Simulation summary

We ran DFT-HSE06 on orthorhombic intermetallic CaYZn₂Ga₄ (Amm2, No. 38) and found that its D(E) averaged from about 0.2 eV below to about 0.2 eV above EF is 0.280 states/eV per atom. We ran DFT (LDA) on hexagonal Zr₂NTe (P6₃/mmc, No. 194) and found that its D(E) averaged from about 0.2 eV below to about 0.2 eV above EF is 0.381 states/eV per atom. When trigonal zirconium nitride (Zr₂N) (P3̄1m, No. 162) (on the lattice of Zr2O) is calculated with r²SCAN-L, the D(E) averaged from about 0.2 eV below to about 0.2 eV above EF is 0.858 states/eV per atom. We ran DFT (LDA) on Hf3TiIn (Imm2) (+3% uniaxial strain along [100]) and found that its D(E) averaged from about 0.2 eV below to about 0.2 eV above EF is 1.096 states/eV per atom, its E(ε) − E(0) is 2.173 meV atom⁻¹ and its longitudinal stress in uniaxial tension (+) or compression (−) is 1.363 GPa. When tetragonal lanthanum molybdenum nitride (LaMoN₂) (P4/mmm, No. 123) is calculated with DFT-HSE06, the D(E) averaged from about 0.2 eV below to about 0.2 eV above EF is 0.273 states/eV per atom and the ⟨vF⟩ is 8.056 10⁵ m/s. When trigonal SnGeSi (P3̄m1, No. 164) (+4.5% biaxial strain in the (0001) plane) is calculated with WC+SOC, the D(E) averaged from about 0.2 eV below to about 0.2 eV above EF is 0.077 states/eV per atom. We ran HISS on CsCl-type RhIn (Pm3̄m, No. 221) and found that its D(E) averaged from about 0.2 eV below to about 0.2 eV above EF is 0.397 states/eV per atom and its ⟨vF⟩ is 5.397 10⁵ m/s. When Nb2PtCu (I4/mmm) is calculated with DFT-PBEsol, the D(E) averaged from about 0.2 eV below to about 0.2 eV above EF is 0.689 states/eV per atom, the ⟨vF⟩ is 5.543 10⁵ m/s, the Voigt–Reuss–Hill shear modulus is 77.05 GPa, the Young's modulus (Voigt–Reuss–Hill average) is 206.5 GPa, the C11 is 251.7 GPa and the C12 is 207.0 GPa. We ran MS-B86bl on SrCaIr2Fe2Sn4 (C222) (remark: not the ground state) and found that its D(E) averaged from about 0.2 eV below to about 0.2 eV above EF is 0.622 states/eV per atom, its spin polarisation in the vicinity of the Fermi level is -10.12 % and its largest single-site spin moment (m_max) is 2.672 Bohr magnetons. We ran DFT-r2SCAN on monoclinic intermetallic Zr₂CoNi (P2₁/m, No. 11) (at 8 GPa) and found that its D(E) averaged from about 0.2 eV below to about 0.2 eV above EF is 0.763 states/eV per atom. When tetragonal intermetallic Pd₂Cu₂Sn (I4mm, No. 107) is calculated with DFT (LDA), the D(E) averaged from about 0.2 eV below to about 0.2 eV above EF is 0.381 states/eV per atom. When rhombohedral intermetallic Au₅In (R32, No. 155) is calculated with BEEF-vdW, the D(E) averaged from about 0.2 eV below to about 0.2 eV above EF is 0.313 states/eV per atom.